DFT results

Calculations on the gas-phase reaction Hf(N(CH3)2)3Cp + HOSiH2OSiH2OH → Hf(OSiH2OSiH2OH)(N(CH3)2)2Cp + HN(CH3)2 (path: direct proton transfer from the second OH; second reactant: a molecular model of a pair of neighbouring silanols; surface modeled: silica) with transition-state theory with Eckart tunneling on ωB97M-V//ωB97X-D3(BJ) (remark: not checked against measurements; overstated, as the saddle lies below the reactants) yield a log10 of the rate constant in cm³ molecule⁻¹ s⁻¹ (100 °C, high-pressure limit) of -11.8, a log10 of the rate constant in cm³ molecule⁻¹ s⁻¹ (200 °C, high-pressure limit) of -13.2, a log10 of the rate constant in cm³ molecule⁻¹ s⁻¹ (300 °C, high-pressure limit) of -14.1 and a log10 of the rate constant in cm³ molecule⁻¹ s⁻¹ (400 °C, high-pressure limit) of -14.7. Calculations on the ligand transfer F* + HBr → Br* + HF, which hands Br to a top In atom (originally bonded to 6 F) on InF3(01-12) (1.17 nm² cell) with r2SCAN+rVV10 yield a zero-point correction to the activation barrier (from the adsorbed state) of -0.02 eV, a zero-point correction to the transition-state energy (relative to the separated reactants) of 0.02 eV, a zero-point correction to the adsorption energy before reaction of 0.05 eV and a zero-point correction to the reaction energy (from the separated reactants to the separated products) of 0.05 eV. Calculations on c-ZnS:Ga (F-43m) with Ga_Zn on 6.25% of Zn sites, 1.6×10²¹ cm⁻³ (periodic array of neutral dopants, at the undoped r2SCAN lattice, no spin-orbit coupling) with LAK on r2SCAN geometries (remark: not checked against measurements) yield a shift of the valence band edge on doping (aligned at the host's cores) of -0.024 eV, a spectral weight kept by the valence band edge of 98 %, a share of the valence band edge on Ga of 0.5 % and a spin splitting of the valence band edge (minority minus majority) of 0.028 eV. With r²SCAN, we obtain for the 11 O atoms (those within 4 Å of the defect) at interstitial H (charge -1; as H on metal; nearest metals In at 1.9 Å, In at 2.0 Å, Zn at 2.5 Å, In at 3.0 Å and In at 3.6 Å) in amorphous In-Ga-Zn oxide (In:Ga:Zn = 10:1:1) (remark: not checked against measurements; a learned potential made the glass; usually not the lowest form at this charge; without the cell's charged background, about 0.2 eV higher per unit of positive charge) a mean initial-state O 1s binding-energy shift (relative to the same atoms without the defect) of -0.26 eV. With optB86b-vdW on r2SCAN geometries, we obtain for the Sc(Cu) defect in Cu (space group Fm-3m) (remark: not checked against measurements) a solution energy (against bulk Sc) of -0.31 eV. Calculations on an O atom (bonded to 3 Ga; 3.46 Å from the defect) at an O vacancy holding one H (charge +1; as H on metal; the missing O was bonded to 3 Ga; nearest metals Ga at 1.7 Å, Ga at 1.8 Å, Ga at 2.6 Å, Ga at 3.3 Å and Ga at 3.4 Å) in amorphous gallium zinc oxide with an atomic Ga:Zn ratio of 5:1 with LAK on r2SCAN geometries (remark: such values missed their lab check; a learned potential made the glass; includes a lasting rearrangement of the glass) yield a quadrupole coupling C_Q of ¹⁷O of 4.02 MHz. Calculations on a Ga atom (bonded to 4 O; 2.57 Å from the defect) at interstitial H (charge +1; as a hydroxyl; nearest metals Ga at 2.4 Å, Ga at 2.6 Å, Ga at 2.6 Å, In at 2.6 Å and In at 2.9 Å) in amorphous InGaZnO_x (In/Ga/Zn molar ratio 3/2/1) with r²SCAN (remark: not checked against measurements; a learned potential made the glass; without the cell's charged background, about 0.2 eV higher per unit of positive charge; with the core hole its sign may differ) yield an initial-state Ga 1s binding-energy shift (relative to its element's mean in the defect-free film) of 0.18 eV and an initial-state Ga 1s binding-energy shift (relative to the same atom without the defect) of 0.17 eV. Calculations on the H-terminated Ge(110) surface, one H atop each top Ge atom, after Cl substitution of 8.8 H nm⁻² (1.36 nm² cell) with r2SCAN+rVV10 yield a number of broken back bonds in the cell of 0.